At the PET-OMAD-S (machine-learned potential) level, AgPt3 (Pmmm) shows a shear modulus (Hill average) of 52.71 GPa, a Young's modulus (Hill average) of 146.2 GPa, a Poisson's ratio (Hill average) of 0.387, a longitudinal speed of sound in a polycrystal of 3.899 km/s, a transverse speed of sound in a polycrystal of 1.676 km/s and an elastic Debye temperature of 226.9 K.

At the HSE06 hybrid DFT level, InGa2NSb2 (Cm) shows a density of states within about 0.2 eV of the Fermi level of 0.088 states/eV per atom.

According to AM05, Ga2PbTe4 (C2/m) (remark: doubtful: it includes the strain energy of another functional's geometry) has an energy of formation of -0.21 eV per atom.

According to HSE06+D3(BJ), MgPt3O8 (R-3m) has a theoretical band gap of 0.00 eV.

At the TASK level, SnHgS2 (P-3m1) shows a hole mass (harmonic mean over directions) of 0.657 m_e.

At the DFT-LDA level, chalcopyrite BeSnP2 shows a volume of 19.1 Å³ per atom.

At the DFT (PBEsol) level, Si7Sn (I-42m) (remark: without LO-TO splitting) shows a top optical phonon of 499 cm⁻¹.

At the DFT (PBEsol) level, SnGe2SSeTe (Cm) shows a density of 5.769 g/cm³, a mean distance to the nearest neighbour of 2.670 Å, a lattice constant a of 20.40 Å, a lattice constant b of 4.041 Å, a lattice constant c of 7.453 Å and a β of the conventional cell of 109.7 °.

According to WC, cesium hexachloroantimonate (R-3) ((0001) biaxial strain, ε = +2.4%) has a volume of 31.9 Å³ per atom.

According to MACE-MPA-0 (machine-learned potential), Ca4AsP11 (P1) ((100) biaxial strain, ε = +1%) has an energy relative to the unstrained cell of 0.829 meV/atom and a mean in-plane stress, positive in tension of 0.578 GPa.

At the r2SCAN meta-GGA level, Mg7Se3Te4 (R3m) (remark: without LO-TO splitting) shows a top optical phonon of 323 cm⁻¹.

According to LDA (VWN), CsCd4P2As (P4/mmm) has a hole mass (harmonic mean over directions) of 0.145 m_e.